Calculated properties

amorphous GeSe, reaction Ge-Se + H2 → Ge-H + H-Se of one molecule with one Ge-Se bond, at one 2.48 Å bond picked for a low transition state, with the attacked Ge bonded to 2 Se and 2 Ge, and the leaving Se to 2 Ge at an angle of 86° to the bond by PBE0-D3(BJ) on r2SCAN+rVV10 geometries (remark: barely checked against measurements; a learned potential made the glass; probably about 0.2 eV too low, to judge by coupled cluster on molecules) => energy of the transition state with respect to the separated reactants (free molecule and glass) 0.94 eV, barrier height from the molecule's lowest-energy configuration adjacent to the bond 0.97 eV